First-principles data

Calculations on the band of the antisymmetric Si-C stretch of CH3 bonded to Si (mixed with the rock of CH3 bonded to Si; skeletal bend at Si bonded to two C, N and O; one mode per cell) at the reacting site after the step O-H* + SiMe3(NEt2) → O-SiMe2(NEt2)* + CH4 on α-cristobalite SiO2(101) with 4.9 single silanols per nm² (1.6 nm² cell) with r2SCAN+rVV10 (remark: not checked against measurements; the product may have lower forms) yield an infrared band strength per cell for out-of-plane polarisation of 5.0 km/mol.